A surface O atom (bonded to H, and to Sn of the adsorbate; accepting an H bond from O; 0.5 Å above the adsorbate-free surface's top heavy atom) beside the adsorbed product of the step O-Sn(NMe2)3* + H2O → O-Sn(NMe2)2(OH)* + HNMe2 (earlier: Sn(NMe2)4 binds at O-H and loses NMe2 as HNMe2) on hydroxylated β-Ga<sub>2</sub>O<sub>3</sub>(010) (5.8 terminal OH/nm², 5.8 bridging OH/nm²) (adsorbed at an areal density of 0.73/nm²) was studied in r2SCAN+rVV10 (remark: the product may have lower forms), where its bond length O-H equals 0.96 Å, its bond length O-Sn (to the adsorbate) equals 2.10 Å and its hydrogen-bond length from H to its acceptor (accepted from O) equals 1.44 Å.
A surface O atom (bonded to H and 2 Hf; donating an H bond to O; level with the adsorbate-free surface's top heavy atom) beside reacted iPrOH (split into C3H7O (on Hf) and H (on O)) on bare monoclinic HfO2(001) (coverage 0.95 per nm²) was studied in r2SCAN+rVV10 (remark: the surface is metastable, as it has a lower form; other products may be lower), where its bond length O-H equals 0.98 Å, its shortest bond length O-Hf equals 2.07 Å, its longest bond length O-Hf equals 2.19 Å and its hydrogen-bond length from H to its acceptor (donated to O) equals 1.88 Å.